the gas-phase dissociation RhBr(CO)3 → RhBr(CO)2 + CO
functional: B2GP-PLYP-D3(BJ)//ωB97X-D3(BJ)
remark: not checked against measurements
bond dissociation energy at 0 K: 1.46 eV

ReCl3 + O channel of gas-phase ReOCl3 dissociation
functional: ωB97M-V//ωB97X-D3(BJ)
remark: not checked against measurements
bond dissociation energy at 0 K: 6.14 eV

the gas-phase dissociation GaBr3(SMe2) → GaBr2(SMe2) + Br
functional: PBE0-D3(BJ)//ωB97X-D3(BJ)
remark: not checked against measurements
bond dissociation energy at 0 K: 3.73 eV

the gas-phase dissociation C2F4 → CF2 + CF2, parent molecule: tetrafluoroethylene
functional: PBE0-D3(BJ)//ωB97X-D3(BJ)
remark: not checked against measurements
bond dissociation energy at 0 K: 3.28 eV

the gas-phase dissociation InMe2(NEt2) → InMe(NEt2) + CH3
functional: B2GP-PLYP-D3(BJ)//ωB97X-D3(BJ)
remark: not checked against measurements
bond dissociation energy at 0 K: 2.64 eV

loss of NH2 from ZrCl(NH2)3 to give ZrCl(NH2)2 in the gas phase
functional: CCSD(T)//ωB97X-D3(BJ)
remark: not checked against measurements
bond dissociation energy at 0 K: 4.27 eV

gas-phase dissociation BMe(NMe2)2 → BMe(NMe2) + NMe2
functional: PBE0-D3(BJ)//ωB97X-D3(BJ)
remark: not checked against measurements
bond dissociation energy at 0 K: 4.45 eV

loss of NCO from Si(NCO)3 to give Si(NCO)2 in the gas phase
functional: PBE0-D3(BJ)//ωB97X-D3(BJ)
remark: not checked against measurements
bond dissociation energy at 0 K: 3.40 eV

gas-phase dissociation HfCp2Br2 → HfCp2Br + Br
functional: B2GP-PLYP-D3(BJ)//ωB97X-D3(BJ)
remark: not checked against measurements
bond dissociation energy at 0 K: 4.10 eV

reaction Ge(SiH3)(g) → Ge(g) + SiH3(g)
functional: PBE0-D3(BJ)//ωB97X-D3(BJ)
remark: not checked against measurements; an atom's spin-orbit lowering may be too small
bond dissociation energy at 0 K: 2.36 eV

the gas-phase dissociation TaClBr3 → TaBr3 + Cl
functional: CCSD(T)//ωB97X-D3(BJ)
remark: not checked against measurements; a ground state's spin is unsure
bond dissociation energy at 0 K: 4.43 eV

gas-phase dissociation BBr3(SMe2) → BBr3 + Me2S
functional: ωB97M-V//ωB97X-D3(BJ)
remark: not checked against measurements
bond dissociation energy at 0 K: 0.82 eV